compound; space group; case; functional; remark; result
triclinic Cd4HgSeTe4; P1; -; HSE06; -; "calculated widest gap in the density of states around EF 1.031 eV; calculated electronic gap between occupied and empty levels 1.031 eV"
tetragonal In4Mg4Sn(001) surface; I4/mmm; slab thickness = 6.6 Å; PBEsol; -; E_surf 0.67 J/m²
hexagonal Ge3N8Si3; P-6; neutral F interstitial, periodic cell with 28 atoms; PBEsol; doubtful; "total spin moment per cell 0.192 μ_B; max. atomic spin moment ms 0.014 μ_B"
tetragonal Au2PtY; I-4m2; neutral Pt-on-Au antisite (site 1 of 2), supercell size: 36 atoms, reference: pure elements; HSE06; doubtful: it includes the strain energy of another functional's geometry; formation enthalpy -0.79 eV